Simulation summary

Calculations on a neutral Ru-on-Ta antisite in intermetallic TaRuPtPd (Pmmm) (supercell of 32 atoms) with r2SCAN+SOC yield a DOS within ~0.4 eV of EF of 0.780 states/eV per atom. With DFT (r2SCAN), we obtain for intermetallic CrGaAl₂ (I4/mmm) a DOS within ~0.4 eV of EF of 0.266 states/eV per atom and a highest spin magnetic moment among all atomic sites of 2.797 μB. Calculations on FeSi-type PdAl with MS-B86bl yield a DOS within ~0.4 eV of EF of 0.280 states/eV per atom. With DFT (r2SCAN), we obtain for ZrTaIr2Si2 (P21/m) a DOS within ~0.4 eV of EF of 0.445 states/eV per atom. Calculations on Hf replacing Ti in intermetallic TiNb₂Ga₄ (I4/mmm) (substituted fraction x = 1/4) with DFT (PBEsol) yield a DOS within ~0.4 eV of EF of 0.390 states/eV per atom. Calculations on Ag₂FeCuAs₂O₈ (P-4) with optB86b-vdW yield a DOS within ~0.4 eV of EF of 0.323 states/eV per atom, a spin polarisation of the electronic states near the Fermi level of -34.49 % and a highest spin magnetic moment among all atomic sites of 3.662 μB. Calculations on intermetallic W₃Mo₅ (P4mm) with optPBE-vdW yield a DOS within ~0.4 eV of EF of 0.628 states/eV per atom. Calculations on the palladium gallium antimonide Pd₁₂GaSb₃ (P4/mmm) with DFT (r2SCAN) yield a DOS within ~0.4 eV of EF of 0.446 states/eV per atom. With r2SCAN+D3(BJ), we obtain for a neutral O interstitial defect in calcium copper indium silicide Ca₃CuIn₃Si₂ (P31m) (supercell of 27 atoms) a DOS within ~0.4 eV of EF of 0.249 states/eV per atom. Calculations on a neutral Al-on-Co antisite (site 3 of 3) in intermetallic Co₅PtAl₆ (Cmmm) (supercell of 36 atoms) with hybrid DFT (HSE06) yield a DOS within ~0.4 eV of EF of 0.238 states/eV per atom, a spin polarisation of the electronic states near the Fermi level of 6.21 %, a net spin magnetisation per cell of 11.7 μB and a highest spin magnetic moment among all atomic sites of 1.401 μB. With r2SCAN+SOC, we obtain for a neutral Au-on-Zr antisite in intermetallic Zr₃Pt₂AuAl₃ (P31m) (supercell of 54 atoms) a DOS within ~0.4 eV of EF of 0.487 states/eV per atom. Calculations on CdI2-type HfTe₂ with optB88-vdW yield a DOS within ~0.4 eV of EF of 0.237 states/eV per atom. With r2SCAN+SOC, we obtain for the neutral Ca vacancy in intermetallic BaCaPt₂Ga₂ (P-3m1) (supercell of 24 atoms) a DOS within ~0.4 eV of EF of 0.522 states/eV per atom. With r2SCAN+SOC, we obtain for the scandium palladium telluride Sc₂Pd₈Te (P4/mmm) a DOS within ~0.4 eV of EF of 0.294 states/eV per atom. With BEEF-vdW, we obtain for intermetallic RuRhAl₁₂ (Amm2) a DOS within ~0.4 eV of EF of 0.320 states/eV per atom. With DFT (r2SCAN), we obtain for intermetallic BaPtBi (P-6m2) a DOS within ~0.4 eV of EF of 0.640 states/eV per atom. With r2SCAN+SOC, we obtain for intermetallic CoAu₂CuSn₄ (P3m1) a DOS within ~0.4 eV of EF of 0.456 states/eV per atom. With optB88-vdW, we obtain for YPt2Cu (P4/mmm) a DOS within ~0.4 eV of EF of 0.170 states/eV per atom. Calculations on a neutral H interstitial in SrAg2Zn (R3m) (32-atom cell) with DFT (PBEsol) yield a DOS within ~0.4 eV of EF of 0.415 states/eV per atom. With SOGGA, we obtain for the lanthanum lead antimonide La₅Pb₃Sb (P6₃/mcm) a DOS within ~0.4 eV of EF of 0.893 states/eV per atom. Calculations on Ta7Se12 (C2/m) with optB88-vdW yield a DOS within ~0.4 eV of EF of 0.500 states/eV per atom. Calculations on the calcium yttrium nickel arsenide CaYNi₂As₂ (P-3m1) with DFT (LDA) yield a DOS within ~0.4 eV of EF of 0.625 states/eV per atom. With hybrid DFT (HSE06), we obtain for Bi replacing Te (5-fold site) in iron chromium telluride FeCr₂Te₄ (C2/m) (substituted fraction x = 1/16) a DOS within ~0.4 eV of EF of 0.165 states/eV per atom, a spin polarisation of the electronic states near the Fermi level of 51.81 %, a net spin magnetisation per cell of 37.46 μB and a highest spin magnetic moment among all atomic sites of 3.426 μB. With SCAN+rVV10, we obtain for the neutral Ag vacancy in yttrium chromium silver carbide Y₂CrAgC (P4/mmm) (supercell of 30 atoms) a DOS within ~0.4 eV of EF of 0.485 states/eV per atom, a spin polarisation of the electronic states near the Fermi level of -14.67 %, a net spin magnetisation per cell of 16.38 μB and a highest spin magnetic moment among all atomic sites of 3.021 μB. With PBEsol+SOC, we obtain for W substituting for Ni in Ni (Fm-3m) (6.25% W) a DOS within ~0.4 eV of EF of 1.571 states/eV per atom, a net spin magnetisation per cell of 4.167 μB, a highest spin magnetic moment among all atomic sites of 0.367 μB and a maximum absolute local orbital moment of 0.041 μB. With BEEF-vdW, we obtain for a neutral Zn-on-Au antisite (site 2 of 3) in barium gold zinc germanide Ba₂Au₄ZnGe₃ (P-4m2) (supercell of 30 atoms) a DOS within ~0.4 eV of EF of 0.431 states/eV per atom. With DFT (PBEsol), we obtain for the hafnium vanadium boride HfV₂B₆ (P-31m) a DOS within ~0.4 eV of EF of 0.406 states/eV per atom. Calculations on Nb replacing Ga in L21 Co₂MnGa (substituted fraction x = 1/8) with DFT (r2SCAN) yield a DOS within ~0.4 eV of EF of 0.711 states/eV per atom, a spin polarisation of the electronic states near the Fermi level of 3.94 %, a net spin magnetisation per cell of 37.05 μB and a highest spin magnetic moment among all atomic sites of 3.206 μB. Calculations on Ga replacing In (site 2 of 3) in indium selenide In₅Se₆ (C2/m) (substituted fraction x = 1/15) with r2SCAN+D3(BJ)-ATM yield a DOS within ~0.4 eV of EF of 0.234 states/eV per atom. Calculations on Ga substituting for Pt (site 7 of 7) in Pt7NiSi8 (Pm) (1 in 14) with vdW-DF-C09 yield a DOS within ~0.4 eV of EF of 0.310 states/eV per atom. With DFT (PBEsol), we obtain for intermetallic Hf₆PtIn₂ (P-62m) a DOS within ~0.4 eV of EF of 0.935 states/eV per atom. With r2SCAN+D3(BJ), we obtain for Al replacing Sn in a sheet of niobium tin sulfide NbSn₂S₆ (substituted fraction x = 1/8) a DOS within ~0.4 eV of EF of 0.217 states/eV per atom.